[DFT-r2SCAN] TaB2 [P6/mmm], interstitial F, most stable site, F next to 1 B (remark: the real crystal is probably full of vacancies, unlike this ideal one): shortest F-B interatomic distance = 1.58 Å, separation of the fluorine atom from the closest ideal F-neighboring boron lattice site = 1.19 Å